Calculated properties

With r2SCAN with HSE06's shift, we obtain for Ge₃₉Se₁₁Te₅₀ glass (remark: a learned potential made the glass) a refractive index at 1550 nm of 4.200.
With r2SCAN meta-GGA, we obtain for non-crystalline Co₇₁P₁₁Ta₁₈ (remark: a learned potential made the glass) a density of 10.74 g/cm³, a mean coordination of 12.3, a mean bond length of 2.573 Å and a formation energy of -0.0836 eV/atom.
Calculations on Ge₀.₅₉Zr₀.₂₂Hf₀.₁₉O₂ glass with r2SCAN meta-GGA (remark: a learned potential made the glass) yield a static dielectric constant of 12.5.
With r2SCAN with HSE06's shift, we obtain for amorphous Ta58Zr42 oxide (remark: a learned potential made the glass) a calculated Tauc gap of 4.73 eV and a refractive index at 633 nm of 2.155.
Calculations on Ge₁₉Sb₁₇Se₆₄ glass with r2SCAN+rVV10 (remark: a learned potential made the glass) yield a density of 4.555 g/cm³, a Young's modulus of 15.2 GPa, a mean coordination of 2.56, a mean bond length of 2.478 Å and a formation energy of -0.201 eV/atom.
With r2SCAN with HSE06's shift, we obtain for Si₀.₆H₀.₂₇N₀.₁₃ glass (density 1.966 g/cm³) (remark: a learned potential made the glass; this method failed a lab check: refractive index) a refractive index at 633 nm of 3.043.
Calculations on Hf₀.₄₆Al₀.₄₄La₀.₀₅Si₀.₀₅OxNy glass (N/(N+O) = 0.05) with r2SCAN meta-GGA (remark: a learned potential made the glass) yield a static dielectric constant of 14.9.
Calculations on amorphous Si70B30 oxynitride with 22% N with r2SCAN meta-GGA (remark: a learned potential made the glass) yield a static dielectric constant of 4.44.